{"compound": "alpha-quartz SiO2", "space_group": "P3221", "system": "Pt on Si's site, charge 0, spin 1, about C2 symmetry, nucleus: O with 1 Si at 1.63 Å and 1 Pt at 1.89 Å, 1.89 Å from the atom with the most spin, mean of 2 alike", "method": "r2SCAN on HSE06 geometries", "¹⁷O quadrupole coupling constant [MHz]": -6.06, "Voronoi spin population of the atom [electrons]": 0.228}
{"compound": "m-HfO2", "system": "interstitial H atom, charge 0, spin 1/2, about C1 symmetry, nucleus: O with 4 Hf at 2.14 to 2.26 Å, 2.47 Å from the atom with the most spin", "method": "DD-PBE0 on HSE06 geometries", "remark": "this charge is never the stable one; the sign means little, as η is near 1", "¹⁷O quadrupole coupling constant [MHz]": 0.67}
{"compound": "alpha-Al2O3", "space_group": "R-3c", "system": "Fe on Al's site, charge +1, spin 1, about C1 symmetry, nucleus: O with 3 Al at 1.88 to 2.01 Å and 1 Fe at 1.92 Å, 1.92 Å from the atom with the most spin", "method": "r2SCAN on HSE06 geometries", "¹⁷O quadrupole coupling constant [MHz]": -3.91, "Voronoi spin population of the atom [electrons]": -0.014}